Computed values

## ordered Cd$_{0.75}$Hg$_{0.25}$S (Pmm2)
Stillinger-Weber (force field) results
cell volume per atom: 24.9 Å³/atom

## TiMn$_2$Pt (P4/mmm), spins up-down-up-down
LDA results
maximum spin magnetic moment on a single atom: 1.736 Bohr magnetons
ΔE vs. the calculation with initially parallel spins: 2.293 meV per Mn atom

## FeCoPd$_4$Ni$_5$ (Cm), -3% biaxial strain in the (001) plane
EAM (force field) results
cell volume per atom: 12.3 Å³/atom

## SrTi$_2$HfO$_6$ (P4/mmm), at 6 GPa
GGA-PBEsol results
cell volume per atom: 11.0 Å³/atom

## CdRhCl$_6$ (R$\bar{3}$)
r²SCAN results
R(589 nm): 20.34 %
refractive index at 589 nm: 2.617
imaginary part of the refractive index at 589 nm: 0.239
refractive index at 193 nm: 1.129
imaginary part of the refractive index at 193 nm: 0.612

## Pr$_2$Fe$_2$O$_3$Se$_2$ (I4/mmm), +1.5% biaxial strain in the (001) plane
r²SCAN results
cell volume per atom: 17.0 Å³/atom

## Zr4C3 (R-3m)
r²SCAN results
cell volume per atom: 15.0 Å³/atom

## UBC (Cmcm), +1.6% biaxial strain in the (001) plane
PET-OMat-S (machine-learned potential) results
remark: without LO-TO splitting
highest phonon wavenumber at q = 0 (without LO–TO splitting): 921 1/cm